When BiTiGeO$_{6}$ (P$\bar{3}$1c, #163) is calculated with r2SCAN, the ε$_{2}$ at 0.5 eV excluding the intraband (Drude) term is 0.81, the ε$_{2}$ at 0.75 eV excluding the intraband (Drude) term is 0.13, the ε$_{2}$ at 1 eV excluding the intraband (Drude) term is 0.46, the ε$_{2}$ at 1.25 eV excluding the intraband (Drude) term is 2.0, the ε$_{2}$ at 1.5 eV excluding the intraband (Drude) term is 1.9 and the ε$_{2}$ at 2 eV excluding the intraband (Drude) term is 3.1.